Simulation summary

nickel palladium silicide (NiPd3Si8) in Pm-3m was studied in MS0 (remark: doubtful), where its energy of mixing from NiSi2 and PdSi2 in the Fm-3m structure equals 10.72 meV/atom.
nickel palladium silicide (NiPdSi4) in P4/mmm was studied in LDA (remark: doubtful: the cell and its end members may not have kept one structure), where its energy of mixing from NiSi2 and PdSi2 in the Fm-3m structure equals 14.84 meV/atom.